First-principles data

Formula, Case, Functional, Remark, Result
bixbyite (Ia-3) In2O3 with a hydroxylated (111) face carrying bridging OH at an areal density of 3.4 nm⁻², "Cl atom (in Cl3Hf; bonded to Hf; one of 3 alike) of the adsorbed product of the step O-H* + HfCl4 → O-HfCl3* + HCl, areal coverage of 0.56 per square nanometer", PBEsol ΔSCF on r²SCAN+rVV10 geometries, not checked against measurements; the product may have lower forms, "E_B(Cl 2p3/2) − E_B(Cl 2p3/2, Cl bonded to Hf in HfCl4 gas) -3.03 eV"
the first intermediate in the aqueous cleavage of the Si-N bond of Si(NH2)2F-NHSiH3 (a cluster model of silicon nitride) by water (helped by acetic acid), "3 further explicit waters, etchant at 1 mol/L, associative path; at this point: adduct", B3LYP-D4/C-PCM, -, Si–N_LG distance (LG: leaving group) 1.721 angstrom; Si–O distance to the incoming group 1.875 angstrom; ∠(new ligand–central atom–leaving group) 89 degrees